Within DFT-PBEsol, MoZn5 (P-62m) (remark: without LO-TO splitting) is found to have a top optical phonon of 258 cm⁻¹.
Within SevenNet-0 (machine-learned potential), CaCu3PdZn2 (No. 42) (under biaxial strain of +1.6% in the (001) plane) is found to have a volume of 15.8 Å³ per atom.